one Li atom on free-standing monolayer 1H-MoS2 with a vacancy of one Mo and three of its S neighbours (cut from the upper face), where it lands from above, in a periodic sheet of 77 atoms by HSE06+rVV10 on r²SCAN+rVV10 geometries => highest occupied eigenvalue aligned to the electrostatic vacuum potential on the atom's side -5.36 eV, lowest unoccupied eigenvalue aligned to the electrostatic vacuum potential on the atom's side -4.47 eV
vacuum-separated HfO2 (011) slab containing 8 cation layers and constructed from the monoclinic structure (space group P21/c), H2O coverage of 5 per 37 Å² on each side by r²SCAN+rVV10 (remark: not checked against measurements; some molecules are loosely bound and turn easily; sensitive to the arrangement of H; the k-mesh can miss a band edge) => two-surface average ionization energy (IE) 5.48 eV, electron affinity χ (two-surface average) 0.80 eV, calculated band gap (counting any surface states) 4.68 eV
4H-SiC [P63mc], interstitial K, in the lowest form on its migration path by HSE06 (remark: depends on the cell's size; not checked against measurements) => relaxation volume (charge state +1, electron reservoir at the VBM) 19.6 Å^3, relaxation volume in charge state +1 with the Fermi level at the conduction band minimum 19.9 Å^3
amorphous solid Ir80B20, liquid-quenched, without atomic vibrations by r²SCAN + Kubo-Greenwood on PBEsol geometries (remark: this method missed its lab check on glasses; a learned potential made the glass) => ρ_res 107 μΩ-cm